When ordered Hf0.25Ti0.75Si (Pmm2, orthorhombic) is calculated with LAK, the calculated band gap Eg is 0.0 eV.